Simulation summary

Formula & Symmetry & System & Theory & Result & observed \\
\hline
monoclinic Ba$_2$(O$_2$)(OH)$_2$ & P2$_1$/c, #14 & - & DFT-r2SCAN & density 4.92 g/cm3; E$_{hull}$ (compound itself excluded from the hull) 25 meV/atom; energy of cohesion 4.48 eV atom⁻¹ & - \\
triclinic Ni$_3$RhAs$_4$Se$_4$ & P1, #1 & - & DFT-r2SCAN & density 7.23 g/cm3; E$_{hull}$ (compound itself excluded from the hull) 18 meV/atom; energy of cohesion 3.80 eV atom⁻¹; DOS at the Fermi level 0.34 per eV per atom & - \\
orthorhombic Cu$_{18}$Au$_6$TlTe & Cmcm, #63 & - & DFT-r2SCAN & density 11.77 g/cm3; E$_{hull}$ (compound itself excluded from the hull) 28 meV/atom; energy of cohesion 3.69 eV atom⁻¹; DOS at the Fermi level 0.31 per eV per atom & - \\
Hf2N2Te & P-3m1 & - & r²SCAN+rVV10 & density 10.50 g/cm3; E$_{hull}$ (compound itself excluded from the hull) -26 meV/atom; energy of cohesion 6.80 eV atom⁻¹; DOS at the Fermi level 0.09 per eV per atom & - \\
cubic BaSrHfSnO$_6$ & F$\bar{4}$3m, #216 & - & DFT-r2SCAN & density 7.33 g/cm3; E$_{hull}$ (compound itself excluded from the hull) 19 meV/atom; energy of cohesion 6.10 eV atom⁻¹ & - \\
monoclinic Ag$_3$PbZn$_2$O$_6$ & C2/m, #12 & - & DFT-r2SCAN & density 7.75 g/cm3; E$_{hull}$ (compound itself excluded from the hull) 35 meV/atom; energy of cohesion 3.43 eV atom⁻¹; DOS at the Fermi level 0.50 per eV per atom & - \\
orthorhombic Sc$_2$Se & Pnma, #62 & - & DFT-r2SCAN & density 4.56 g/cm3; E$_{hull}$ (compound itself excluded from the hull) 89 meV/atom; energy of cohesion 4.66 eV atom⁻¹; DOS at the Fermi level 0.84 per eV per atom & - \\
rhombohedral YScN$_2$ & R$\bar{3}$m, #166 & - & DFT-r2SCAN & density 5.17 g/cm3; E$_{hull}$ (compound itself excluded from the hull) 59 meV/atom; energy of cohesion 6.44 eV atom⁻¹ & - \\
TiWN2 & P-6m2 & - & DFT-r2SCAN & density 10.89 g/cm3; energy of cohesion 6.71 eV atom⁻¹; DOS at the Fermi level 0.145 per eV per atom & - \\
monoclinic V$_5$O$_9$ & C2/c, #15 & - & DFT-r2SCAN & density 4.51 g/cm3; E$_{hull}$ (compound itself excluded from the hull) 37 meV/atom; energy of cohesion 6.13 eV atom⁻¹; DOS at the Fermi level 0.36 per eV per atom & - \\
orthorhombic NdGaO$_3$ & Pnma, #62 & spin-unpolarized & DFT-r2SCAN & density 7.50 g/cm3 & NdGaO3 (orthorhombic, Pnma): density = 7.57 g/cm³ (single crystal) \\
Ca2FeScO6 & P21/c & - & r²SCAN+U & density 4.10 g/cm3 & - \\
Mg3B4 & R-3m & - & DFT-r2SCAN & density 2.44 g/cm3; E$_{hull}$ (compound itself excluded from the hull) 4 meV/atom; energy of cohesion 4.42 eV atom⁻¹; DOS at the Fermi level 0.23 per eV per atom & - \\
TiWC2 & P63/mmc & - & DFT-r2SCAN & density 10.50 g/cm3; energy of cohesion 7.57 eV atom⁻¹; DOS at the Fermi level 0.087 per eV per atom & - \\
Pb2(BF4)F3 & R-3m & - & r²SCAN+rVV10 & density 5.12 g/cm3; E$_{hull}$ (compound itself excluded from the hull) 117 meV/atom; energy of cohesion 4.58 eV atom⁻¹ & - \\
Cu4Hf7S16 & R-3m & - & r²SCAN+rVV10 & density 6.09 g/cm3; E$_{hull}$ (compound itself excluded from the hull) 8 meV/atom; energy of cohesion 5.64 eV atom⁻¹ & - \\
hexagonal Mo$_{13}$N$_{24}$ & P$\bar{6}$m2, #187 & - & r²SCAN+rVV10 & density 7.51 g/cm3; E$_{hull}$ (compound itself excluded from the hull) 34 meV/atom; energy of cohesion 5.69 eV atom⁻¹; DOS at the Fermi level 0.08 per eV per atom & - \\
Ni4Al3Ge & Im-3m & - & DFT (LDA) & density 7.07 g/cm3; E$_{hull}$ (compound itself excluded from the hull) 46 meV/atom; DOS at the Fermi level 0.32 per eV per atom & - \\
C11b TaNi$_2$ & - & - & DFT-PBEsol & density 12.93 g/cm3; E$_{hull}$ (compound itself excluded from the hull) 10 meV/atom; DOS at the Fermi level 0.43 per eV per atom & - \\
trigonal AcZr$_2$N$_3$ & P$\bar{3}$m1, #164 & - & DFT-r2SCAN & density 8.72 g/cm3; E$_{hull}$ (compound itself excluded from the hull) 56 meV/atom; energy of cohesion 6.56 eV atom⁻¹; DOS at the Fermi level 0.26 per eV per atom & - \\
tetragonal YZn(PO$_4$)(SO$_4$) & I$\bar{4}$m2, #119 & - & DFT-r2SCAN & density 4.19 g/cm3; E$_{hull}$ (compound itself excluded from the hull) 82 meV/atom; energy of cohesion 5.24 eV atom⁻¹ & - \\
triclinic Sb$_4$(AsN$_2$)(N$_3$)$_{11}$ & P1, #1 & spin-unpolarized & r²SCAN+rVV10 & density 2.95 g/cm3; energy of cohesion 3.95 eV atom⁻¹ & - \\
Ta2W3Re2Al2 & I4/mmm & - & r²SCAN+rVV10 & density 15.92 g/cm3; energy of cohesion 7.55 eV atom⁻¹; DOS at the Fermi level 0.323 per eV per atom & - \\
orthorhombic Y$_3$IrGe$_2$ & Pnma, #62 & - & DFT-r2SCAN & density 7.21 g/cm3; E$_{hull}$ (compound itself excluded from the hull) 16 meV/atom; energy of cohesion 5.52 eV atom⁻¹; DOS at the Fermi level 0.41 per eV per atom & - \\
Tl4P2O7 & P-3 & no spin & DFT-r2SCAN & density 7.49 g/cm3; energy of cohesion 4.48 eV atom⁻¹ & Tl4P2O7 (monoclinic): density = 6.786 g/cm³ (293 K) \\
tetragonal CaPt$_2$Ga$_2$ & I4/mmm, #139 & - & DFT-r2SCAN & density 10.30 g/cm3; E$_{hull}$ (compound itself excluded from the hull) 66 meV/atom; energy of cohesion 4.71 eV atom⁻¹; DOS at the Fermi level 0.33 per eV per atom & - \\
CuAlSi2N4 & Pc & - & DFT-r2SCAN & density 4.26 g/cm3; E$_{hull}$ (compound itself excluded from the hull) 84 meV/atom; energy of cohesion 5.56 eV atom⁻¹ & - \\
cubic ordered InAs$_{0.25}$P$_{0.75}$ & P$\bar{4}$3m, #215 & - & r²SCAN+rVV10 & density 4.98 g/cm3; E$_{hull}$ (compound itself excluded from the hull) 4 meV/atom; energy of cohesion 3.39 eV atom⁻¹ & - \\
tetragonal La$_5$Au$_2$Bi$_3$Sb$_2$ & I4/mmm, #139 & - & r²SCAN+D4 & density 8.46 g/cm3; E$_{hull}$ (compound itself excluded from the hull) 95 meV/atom; DOS at the Fermi level 0.31 per eV per atom & - \\
α-TaO(PO$_4$) & - & - & DFT-r2SCAN & density 5.84 g/cm3; E$_{hull}$ (compound itself excluded from the hull) 20 meV/atom; energy of cohesion 6.44 eV atom⁻¹ & - \\
YSiO3F & P-62c & - & DFT-r2SCAN & density 4.42 g/cm3; E$_{hull}$ (compound itself excluded from the hull) 68 meV/atom; energy of cohesion 6.61 eV atom⁻¹ & - \\
tetragonal BaAu$_2$O$_2$ & I4$_1$/amd, #141 & - & DFT-PBEsol & density 10.09 g/cm3; E$_{hull}$ (compound itself excluded from the hull) 122 meV/atom & - \\